First-principles data

A-La2O3, F-Hf pair (FO–HfLa), charge -1, spin 1/2, on the O site with 6 La at a mean 2.73 Å, about C1 symmetry, nucleus: La with 6 O at 2.35 to 2.91 Å and 1 F at 2.76 Å, with the most spin / hybrid DFT (HSE06) (remark: the cell is far too small for this state; the isotropic part lacks core polarization) / lanthanum-139 principal hyperfine constant closest to zero 29.5 MHz / principal ¹³⁹La hyperfine coupling of second-largest magnitude 29.8 MHz / lanthanum-139 principal hyperfine constant Azz (largest in magnitude) 55.8 MHz